ordered PbSe₀.₆₂₅S₀.₁₂₅Te₀.₂₅ (space group F222); vdW-DF-cx (remark: doubtful: it includes the strain energy of another functional's geometry); ΔE_mix vs. Fmmm Pb₄Se₃Te and Fmmm Pb₄S₃Te: 3.841 meV/atom
AgBF5 (space group P4/n); optB86b-vdW (remark: doubtful: it includes the strain energy of another functional's geometry); formation enthalpy: -2.2 eV/atom
(112̄0) Cr₄AlGeC₂ surface (space group P6̄m2), thickness t = 7.1 Å; r2SCAN (remark: doubtful); density of electronic states g(E) within roughly 0.2 eV on either side of the Fermi level: 0.449 states/eV per atom; spin polarization around the Fermi energy: 45.12 %; largest on-site spin moment: 2.575 Bohr magnetons
PrTeCl (space group P4/nmm); HSEsol; calculated largest gap near E_F: 0.888 eV; calculated energy gap between occupied and unoccupied states: 0.888 eV; largest on-site spin moment: 1.924 Bohr magnetons